| Crystal | Space group | Case | Method | Result | experimental value |
|---|---|---|---|---|---|
| Ni$_{2}$Cu | P$\bar{3}$m1, #164 | -0.75% equibiaxial strain in (0001) | PBEsol | strain normal to the (0001) plane 0.477 % | - |
| cubic strontium titanate | - | -1.2% equibiaxial strain in (111) | PBEsol | lattice constant a 3.871 Å; density 5.256 g/cm³; mean distance to the nearest neighbour 2.092 Å; shortest distance from Ti to its first shell of neighbours 1.935 Å; longest distance from Ti to its first shell of neighbours 1.935 Å; strain normal to the (111) plane 0.807 % | unstrained SrTiO3 (Pm-3m): a = 3.91 Å (single crystal, substrate, X-ray diffraction); unstrained SrTiO3 (isometric, Pm-3m): density 5.13 g/cm³ (single crystal) |